Calculated properties

[r²SCAN] diamond (carbon), substitutional nitrogen dopant neighboring a substitutional sulfur dopant (NC–SC) (remark: N_C–S_C(-1) has rearranged away from the named sites): metastable (0/-) CTL above the VBM = 3.29 eV
[r²SCAN] baddeleyite-type hafnium oxide, hafnium-site silicon neighboring hafnium-site strontium (SiHf–SrHf) (remark: some electrons of Si_Hf–Sr_Hf(-4) may be the host's own): metastable (3-/4-) CTL above the VBM = 4.73 eV
[r²SCAN] β-Ga2O3 in C2/m, C on O's site next to Li on Ga's site (remark: C_O–Li_Ga(0) has rearranged away from the named sites): metastable (+/0) CTL above the VBM = 2.39 eV
[HSE06] anatase (titanium dioxide), missing titanium atom neighboring the hydrogen interstitial (v_Ti–H_i) (remark: the host may rearrange around v_Ti–H_i(+1); the host may rearrange around v_Ti–H_i(0)): metastable (+/0) CTL above the VBM = 1.95 eV, metastable (+/0) CTL below the CBM = 1.69 eV